1. monoclinic BaCa<sub>5</sub> [Cm]: r²SCAN zz component of the Ba electric-field-gradient tensor in its principal axis system 6.66 ×10²¹ V/m², Ba-site field-gradient asymmetry parameter 0.33, abs(C<sub>Q</sub>) for Ba 38.0 MHz, highest NQR transition frequency for Ba 19.3 MHz
2. MoRh4Pt7 [P-1]: r²SCAN zz component of the Mo electric-field-gradient tensor in its principal axis system 0.96 ×10²¹ V/m², Mo-site field-gradient asymmetry parameter 0.61, abs(C<sub>Q</sub>) for Mo 0.511 MHz, highest NQR transition frequency for Mo 0.144 MHz
3. trigonal As<sub>2</sub>SbY<sub>3</sub> [P-3m1]: r2SCAN+rVV10 zz component of the Sb electric-field-gradient tensor in its principal axis system -0.39 ×10²¹ V/m², Sb-site field-gradient asymmetry parameter 0.00, abs(C<sub>Q</sub>) for Sb 5.08 MHz, highest NQR transition frequency for Sb 1.52 MHz, zz component of the As electric-field-gradient tensor in its principal axis system -0.62 ×10²¹ V/m², As-site field-gradient asymmetry parameter 0.00
4. orthorhombic Co<sub>2</sub>N [Pnnm]: r²SCAN zz component of the Co electric-field-gradient tensor in its principal axis system -4.61 ×10²¹ V/m², Co-site field-gradient asymmetry parameter 0.56, abs(C<sub>Q</sub>) for Co 46.9 MHz, highest NQR transition frequency for Co 9.71 MHz, zz component of the N electric-field-gradient tensor in its principal axis system 0.60 ×10²¹ V/m², N-site field-gradient asymmetry parameter 0.37